Simulation summary

Task: estimate the WC result for Sc₃AlO₆ in R3 (remark: doubtful).
Answer: reciprocal of the direction-averaged inverse hole effective mass 1.425 mₑ

Task: estimate the rVV10 result for C5FeO5 in C2/c (at 4 GPa) (remark: doubtful).
Answer: reciprocal of the direction-averaged inverse hole effective mass 5.142 mₑ

Q: What does DFT-PBEsol give for Ca₄MgCdP₂As₂ in Cm ((001) biaxial strain, ε = +0.5%)?
A: The reciprocal of the direction-averaged inverse hole effective mass is 0.866 mₑ, the elastic strain energy is 0.342 meV/atom and the average in-plane normal stress (+ tensile, − compressive) is 0.517 GPa.

Task: estimate the DFT-r2SCAN result for Ag₂Ga₂Se₃S in Fmm2 (with the lattice vectors of In₂Ga₂Se₃S) (remark: doubtful: the cells may differ in a second way, such as a distortion that only some of them made, so their differences needn't come from the stated change).
Answer: reciprocal of the direction-averaged inverse hole effective mass 0.970 mₑ

Q: What does DFT-r2SCAN give for InBiNb₂O₈ in I-4?
A: The reciprocal of the direction-averaged inverse hole effective mass is 1.598 mₑ.

Task: estimate the DFT-PBEsol result for CdBe₄S₃Te₂ in Imm2 ([001], [100] shear strain component = +2.25%).
Answer: reciprocal of the direction-averaged inverse hole effective mass 0.433 mₑ, elastic strain energy 1.425 meV/atom and τ 1.067 GPa

Q: What does DFT-HSE06 give for NaCdI3 in R-3 (remark: doubtful)?
A: The reciprocal of the direction-averaged inverse hole effective mass is 0.929 mₑ.

Q: What does DFT-PBEsol give for CuAg₃Zn₂Si₂S₈ in P1?
A: The reciprocal of the direction-averaged inverse hole effective mass is 0.706 mₑ.

Q: What does DFT-PBEsol give for M'-LuTaO4 in P2/c (-2% biaxial strain in the (100) plane)?
A: The reciprocal of the direction-averaged inverse hole effective mass is 1.779 mₑ, the elastic strain energy is 9.027 meV/atom and the average in-plane normal stress (+ tensile, − compressive) is -5.928 GPa.

Q: What does DFT (LDA) give for Tl2CdGeO4 in I-4?
A: The reciprocal of the direction-averaged inverse hole effective mass is 1.245 mₑ.

Q: What does DFT-PBEsol give for Ca2CdO3 in Immm?
A: The reciprocal of the direction-averaged inverse hole effective mass is 1.095 mₑ, the GH is 66.16 GPa, the VRH-averaged elastic modulus E is 168.4 GPa, the Hill-averaged Poisson ratio is 0.272 and the polycrystalline longitudinal sound velocity is 6.493 km s⁻¹.

Task: estimate the DFT-PBEsol result for YHf₂NbO₈ in I-4m2 (remark: doubtful).
Answer: reciprocal of the direction-averaged inverse hole effective mass 4.178 mₑ

Task: estimate the DFT-PBEsol result for magnesium orthotitanate (Mg₂TiO₄) in Imma (remark: doubtful).
Answer: reciprocal of the direction-averaged inverse hole effective mass 2.164 mₑ

Task: estimate the PBEsol+D3(BJ) result for hexagonal lanthanum oxide ([1-100], [0001] shear strain component = +3%) (remark: doubtful).
Answer: reciprocal of the direction-averaged inverse hole effective mass 1.439 mₑ

Task: estimate the SCC-DFTB+LJ (tight binding) result for C₁₈H₁₂ in C2/c (at 1 GPa) (remark: doubtful).
Answer: reciprocal of the direction-averaged inverse hole effective mass 7.887 mₑ

Task: estimate the MGGAC result for face-centered cubic xenon.
Answer: reciprocal of the direction-averaged inverse hole effective mass 1.668 mₑ

Q: What does DFT-PBEsol give for ordered Zr₀.₅Ti₀.₅O₂ in Pmmm (uniaxial strain ε = -2.4% along [010])?
A: The reciprocal of the direction-averaged inverse hole effective mass is 2.053 mₑ, the elastic strain energy is 8.692 meV/atom and the uniaxial stress σ (positive in tension) is -9.806 GPa.

Task: estimate the DFT-r2SCAN result for Pb3TeSeI2 in Cm.
Answer: reciprocal of the direction-averaged inverse hole effective mass 0.433 mₑ

Task: estimate the GLLB-SC result for Cd₂GeS₄ in I-42m.
Answer: reciprocal of the direction-averaged inverse hole effective mass 0.909 mₑ

Q: What does DFT-PBEsol give for BaGa₂Se₄ in Cccm ((010) biaxial strain, ε = +2.25%)?
A: The reciprocal of the direction-averaged inverse hole effective mass is 0.552 mₑ, the elastic strain energy is 5.273 meV/atom and the average in-plane normal stress (+ tensile, − compressive) is 1.317 GPa.

Task: estimate the DFT-PBEsol result for HfSn₃O₈ in C222 (remark: doubtful).
Answer: reciprocal of the direction-averaged inverse hole effective mass 3.059 mₑ

Task: estimate the DFT-PBEsol result for Sr₂BiTaO₆ in Amm2 (with the lattice vectors of Ba₂BiTaO₆) (remark: doubtful).
Answer: reciprocal of the direction-averaged inverse hole effective mass 0.624 mₑ

Q: What does DFT-r2SCAN give for ordered PbS₀.₆₂₅Se₀.₃₇₅ in C2/m (C2/m ordered phase, 46% dissimilar pairs) (remark: doubtful)?
A: The reciprocal of the direction-averaged inverse hole effective mass is 0.145 mₑ.

Q: What does DFT (LDA) give for ordered Ga₀.₅Al₀.₅N in Cm ((100) biaxial strain, ε = +0.75%)?
A: The reciprocal of the direction-averaged inverse hole effective mass is 0.547 mₑ.